Simulation summary

Zn₄S₂SeTe [P4̄m2] was studied in LDA, where its atomic volume equals 21.8 Å3/atom. Within PBEsol, Ta₄ON [I4̄m2] (on the lattice of Ta4CN) is found to have a DOS near E_F (about ±0.2 eV) of 0.437 states/eV per atom, an isotropically averaged Drude plasma energy of 4.534 eV, a bare in-plane plasma frequency ω_p,ab of 4.699 eV, an ω_p ∥ c of 4.183 eV, a bulk resistivity × MFP, directional mean of 12.57 10⁻¹⁶ Ω m² and a ρλ figure of merit for basal-plane transport of 12.37 10⁻¹⁶ Ω m². CrIr [Pmma] was studied in HSE06, where its frequency of the lowest Γ-point optical mode (negative values denote imaginary frequencies) equals -294.2 1/cm. CsICl₂ (cesium dichloroiodate) [P6₃/mmc] (on the lattice of RbICl2) was studied in HSE06, where its calculated minimum direct energy gap equals 3.545 eV. Within HSE06, FeSb₂ (iron diantimonide) [I4/mcm] is found to have a net magnetization of 1.00 Bohr magnetons per atom. Zr₂RuIn [P4/mmm] (on the lattice of Zr2FeIn) was studied in PET-OMat-S (machine-learned potential), where its frequency of the lowest Γ-point optical mode (negative values denote imaginary frequencies) equals 106.8 1/cm. Within r2SCAN, CsCl-type PdCu (-1% biaxial strain in the (111) plane) is found to have a frequency of the lowest Γ-point optical mode (negative values denote imaginary frequencies) of 208.6 1/cm. Within PET-OMat-S (machine-learned potential), Pt₇Ga [Fm3̄m] is found to have a frequency of the lowest Γ-point optical mode (negative values denote imaginary frequencies) of 30.29 1/cm. Ti₃MoIr₂ [Cmmm] (+1% biaxial strain in the (001) plane) was studied in PBEsol, where its DOS near E_F (about ±0.2 eV) equals 0.402 states/eV per atom, its strain-induced change in total energy equals 3.062 meV/atom and its mean in-plane stress σ_∥ (positive = tensile) equals 3.569 GPa. Within PBEsol+D3, LiCa₂PO [P4/mmm] is found to have a frequency of the lowest Γ-point optical mode (negative values denote imaginary frequencies) of 120.7 1/cm. ordered In₀.₅Al₀.₅Se [C2/m] was studied in PET-OMAD-S (machine-learned potential), where its E_f equals -0.60 eV per atom. Within PBEsol, ScAg3As2O8 [C2/m] (at 4 GPa) is found to have an atomic volume of 12.7 Å3/atom. AgPdAl₂ [Fm3̄m] was studied in r2SCAN, where its calculated energy gap equals 0.00 eV. CaAg2Ge2 [I4/mmm] was studied in r2SCAN, where its DOS near E_F (about ±0.2 eV) equals 0.283 states/eV per atom. Ni₈Sn [I4/mmm] (+3% biaxial strain in the (001) plane, other dimensions held) was studied in r2SCAN, where its DOS near E_F (about ±0.2 eV) equals 1.159 states/eV per atom, its degree of spin polarisation around E_F equals -66.98 %, its maximum spin magnetic moment on a single atom equals 0.687 μ_B, its strain-induced change in total energy equals 25.60 meV/atom and its mean in-plane stress σ_∥ (positive = tensile) equals 10.91 GPa. Within HSE06, Hf₂NbSn [P4/mmm] is found to have a calculated energy gap of 0.00 eV.